crystal; system; functional; distance from the Pd atom to its nearest neighbour, N (charge -1) [Å]; displacement of the Pd atom from the lattice site (charge -1) [Å]; distance from the Pd atom to its nearest neighbour, N (charge -2) [Å]; displacement of the Pd atom from the lattice site (charge -2) [Å]; distance from the Pd atom to its nearest neighbour, N (charge -3) [Å]; displacement of the Pd atom from the lattice site (charge -3) [Å]
alpha-silicon nitride; Pd incorporated on the Si sublattice (PdSi), substitutional on Wyckoff letter c (multiplicity 6), nitrogen coordination number 4, mean neighbour distance 1.74 Å; DD-RSH-CAM; 1.97; 0.16; 2.04; 0.24; 2.05; 0.38